DFT results

Calculations on a V_O–H complex near the a-Al2O3/β-Ga2O3(-201) interface (within non-crystalline Al2O3, 3.1 Å from interface no. 1) with HSE06 hybrid DFT (remark: one site in one model; shallow levels aren't counted; the passivant doesn't stay bonded at the defect; includes a wider rearrangement of the stack; its depth differs with its charge) yield a stable charge state at E_F = VBM of β-Ga2O3 of 3 e and a stable charge state at E_F = CBM of β-Ga2O3 of 1 e.

Calculations on a near-interface O vacancy in a-SiO2/β-Ga2O3(-201) (d = 5.7 Å from interface 1 into a-SiO2, local coordination 2 × Si) with HSE06 hybrid DFT (remark: one site in one model; shallow levels aren't counted) yield a stable charge state at E_F = VBM of β-Ga2O3 of 2 e and a stable charge state at E_F = CBM of β-Ga2O3 of 0.00 e.